r2SCAN meta-GGA predicts that YLuTaAsO8 (I-4m2) has a calculated density of 6.586 g/cm^3, an average nearest-neighbor distance of 1.852 angstrom, an a-axis length of 7.125 angstrom, a lattice parameter c of 6.435 angstrom and a mean Ta-site bond distance (CN = 4) of 1.839 angstrom. HSE06 hybrid DFT gives HgMg5O6 (P-6m2, No. 187) a calculated density of 4.677 g/cm^3, an average nearest-neighbor distance of 2.060 angstrom, an a-axis length of 3.584 angstrom, a lattice parameter c of 13.34 angstrom and a mean Hg-site bond distance (CN = 5) of 2.267 angstrom. HSE06 hybrid DFT gives ZnSrO2 (Cmcm, No. 63) a calculated density of 5.548 g/cm^3, an average nearest-neighbor distance of 2.122 angstrom, an a-axis length of 3.342 angstrom, a b lattice parameter of 11.39 angstrom, a lattice parameter c of 5.815 angstrom and a mean Sr-site bond distance (CN = 6) of 2.588 angstrom. r2SCAN meta-GGA gives Fr2CsBiH2F4 (I4/mmm) a calculated density of 5.560 g/cm^3, an average nearest-neighbor distance of 2.561 angstrom, an a-axis length of 7.179 angstrom, a lattice parameter c of 10.04 angstrom and a mean Cs-site bond distance (CN = 6) of 2.814 angstrom. r2SCAN meta-GGA predicts that CaHgC4N4S4 (I-4, No. 82) has a calculated density of 2.776 g/cm^3, an average nearest-neighbor distance of 1.491 angstrom, an a-axis length of 11.89 angstrom and a mean Ca-site bond distance (CN = 4) of 2.357 angstrom. r2SCAN meta-GGA gives PdMg2 (I4/mmm, No. 139) a calculated density of 4.840 g/cm^3, an average nearest-neighbor distance of 2.730 angstrom, an a-axis length of 3.243 angstrom, a lattice parameter c of 10.11 angstrom and a mean Mg-site bond distance (CN = 14) of 3.061 angstrom. r2SCAN meta-GGA gives CaSc2TiO6 (R3) a calculated density of 3.839 g/cm^3, an average nearest-neighbor distance of 2.017 angstrom, an a-axis length of 5.357 angstrom, a lattice parameter c of 14.30 angstrom and a mean Sc-site bond distance (CN = 6) of 2.122 angstrom. DFT (PBEsol) gives Hf2Cu (P4/mmm) a calculated density of 12.93 g/cm^3, an average nearest-neighbor distance of 2.829 angstrom, an a-axis length of 3.133 angstrom, a lattice parameter c of 11.01 angstrom and a mean Cu-site bond distance (CN = 8) of 2.784 angstrom. r2SCAN meta-GGA gives NbGe2 (Fddd, No. 70) a calculated density of 8.076 g/cm^3, an average nearest-neighbor distance of 2.622 angstrom, an a-axis length of 4.995 angstrom, a b lattice parameter of 8.834 angstrom, a lattice parameter c of 8.877 angstrom and a mean Nb-site bond distance (CN = 10) of 2.821 angstrom. As measured, NbGe2 (CrSi2 type, P6222) has a density of 8.295 g/cm³ (X-ray density). r2SCAN meta-GGA predicts that AuGaO3 (Cmmm, No. 65) has a calculated density of 9.089 g/cm^3, an average nearest-neighbor distance of 1.960 angstrom, an a-axis length of 7.789 angstrom, a b lattice parameter of 9.894 angstrom, a lattice parameter c of 2.984 angstrom and an average distance from Ga to its 4 nearest neighbors of 1.920 angstrom. r2SCAN meta-GGA gives CuNi2Nb (I4/mmm, No. 139) a calculated density of 9.157 g/cm^3, an average nearest-neighbor distance of 2.581 angstrom, an a-axis length of 3.730 angstrom, a lattice parameter c of 7.137 angstrom and a mean Nb-site bond distance (CN = 12) of 2.600 angstrom. r2SCAN meta-GGA predicts that Ni2SrP2 (I4/mmm, No. 139) has a calculated density of 5.275 g/cm^3, an average nearest-neighbor distance of 2.429 angstrom, an a-axis length of 3.886 angstrom, a lattice parameter c of 11.13 angstrom and a mean Ni-site bond distance (CN = 4) of 2.230 angstrom. r2SCAN meta-GGA predicts that InAsO4 (Cmcm, No. 63) has a calculated density of 5.335 g/cm^3, an average nearest-neighbor distance of 1.761 angstrom, an a-axis length of 5.603 angstrom, a b lattice parameter of 8.198 angstrom and a lattice parameter c of 6.877 angstrom. r²SCAN+D3(BJ) gives AlSe (R-3m, No. 166) a calculated density of 3.527 g/cm^3, an average nearest-neighbor distance of 2.445 angstrom, an a-axis length of 3.751 angstrom, a lattice parameter c of 24.56 angstrom and a mean Se-site bond distance (CN = 3) of 2.445 angstrom. r2SCAN meta-GGA predicts that Cr3Si (Pm-3n) (-1.2% biaxial strain in the (110) plane) has a calculated density of 6.911 g/cm^3, an average nearest-neighbor distance of 2.290 angstrom, a d_min(Si–first shell) of 2.480 angstrom, a longest Si bond length in the first coordination shell of 2.517 angstrom and a (110) out-of-plane strain of 0.793 %. When unstrained Cr3Si (A15, Pm-3n) is measured, the density is 6.5 g/cm³. r2SCAN meta-GGA gives Ta4Zr4SiGe3 (I4mm, No. 107) a calculated density of 9.965 g/cm^3, an average nearest-neighbor distance of 2.760 angstrom, an a-axis length of 5.441 angstrom, a lattice parameter c of 15.02 angstrom, an average distance from Ge to its 9 nearest neighbors of 2.795 angstrom and an average distance from Si to its 9 nearest neighbors of 2.779 angstrom. r2SCAN meta-GGA gives GaTa2C MAX phase a calculated density of 13.01 g/cm^3, an average nearest-neighbor distance of 2.333 angstrom, an a-axis length of 3.107 angstrom, a lattice parameter c of 13.55 angstrom and a d_min(Ga–any atom) of 2.804 angstrom. When it is measured, the density is 13.01 g/cm³ (X-ray diffraction) and a = 3.1, c = 13.57 Å (MAX phase). r2SCAN meta-GGA gives Rb2I2BrCl (Cm, No. 8) (superlattice period 1 + 1) a calculated density of 3.415 g/cm^3, an average nearest-neighbor distance of 3.085 angstrom, an a-axis length of 23.29 angstrom, a b lattice parameter of 4.760 angstrom, a lattice parameter c of 4.739 angstrom and a conventional unit cell angle β of 90.90 degrees. r2SCAN meta-GGA predicts that Zn2PtBaSi (I4mm, No. 107) has a calculated density of 7.920 g/cm^3, an average nearest-neighbor distance of 2.676 angstrom, an a-axis length of 4.453 angstrom, a lattice parameter c of 10.39 angstrom and a mean Si-site bond distance (CN = 5) of 2.559 angstrom. r2SCAN meta-GGA gives SnSi9 (Imm2) a calculated density of 2.892 g/cm^3, an average nearest-neighbor distance of 2.372 angstrom, an a-axis length of 3.918 angstrom, a b lattice parameter of 19.62 angstrom, a lattice parameter c of 5.551 angstrom and a mean Sn-site bond distance (CN = 4) of 2.555 angstrom. r2SCAN meta-GGA gives PtCo2 (Cmcm) a calculated density of 13.84 g/cm^3, an average nearest-neighbor distance of 2.512 angstrom, an a-axis length of 3.671 angstrom, a b lattice parameter of 10.85 angstrom, a lattice parameter c of 3.771 angstrom and a mean Co-site bond distance (CN = 12) of 2.599 angstrom. r2SCAN meta-GGA gives CuPt2As (Fm-3m, No. 225) a calculated density of 14.92 g/cm^3, an average nearest-neighbor distance of 2.673 angstrom, an a-axis length of 6.174 angstrom and a mean Pt-site bond distance (CN = 8) of 2.673 angstrom. r2SCAN meta-GGA gives Al2InNAs2 (Imm2, No. 44) a calculated density of 4.677 g/cm^3, an average nearest-neighbor distance of 2.129 angstrom, an a-axis length of 3.878 angstrom, a b lattice parameter of 11.36 angstrom, a lattice parameter c of 5.361 angstrom and a mean As-site bond distance (CN = 4) of 2.489 angstrom. DFT (PBEsol) predicts that HfGd3O (P-4m2, No. 115) has a calculated density of 10.12 g/cm^3, an average nearest-neighbor distance of 2.588 angstrom, an a-axis length of 4.784 angstrom, a lattice parameter c of 4.779 angstrom and a mean Hf-site bond distance (CN = 12) of 3.381 angstrom.